| formula | case | theory | remark | C 1s binding energy (referenced to the vacuum level of the adsorbate-free surface, calibrated to one measured line) [eV] |
|---|---|---|---|---|
| α-cristobalite SiO2(101) with 4.9 single silanols per nm² | C atom (in C3H10HfNO2; bonded to 2 H, N and C) of the adsorbed product of the step O-Hf(NEtMe)2(OH)* + H2O → O-Hf(NEtMe)(OH)2* + HNEtMe (earlier: Hf(NEtMe)4 binds at O-H and loses NEtMe as HNEtMe, then H2O replaces the grafted group's NEtMe with OH, releasing HNEtMe), coverage 0.61 per nm² | HSE06 ΔSCF on r²SCAN+rVV10 geometries | its lab check passed, but had no case like this; the product may have lower forms | 291.25 |